Simulation summary

Compound	System	Method	Remark	Zr 3d5/2 relative binding energy (substrate line set to zero) [eV]	Initial-state Zr 3d5/2 chemical shift referenced to the substrate signal [eV]	Final-state contribution to the Zr 3d5/2 core-level shift relative to the substrate peak [eV]
hydroxylated monoclinic ZrO2 (-111) facet with 4.5 μ-OH groups per nm²	surface Zr atom (bonded to 6 O, and to O of the adsorbate; 1.2 Å below the adsorbate-free surface's top heavy atom) beside intact adsorbed AlMe2(OiPr), adsorbed at a surface density of 0.75 × 10¹⁴ per cm²	r²SCAN ΔSCF on r²SCAN+rVV10 geometries	its lab check passed, but had no case like this; a bond of the surface opens; less sure for a transition metal in a compound	0.20	0.14	0.06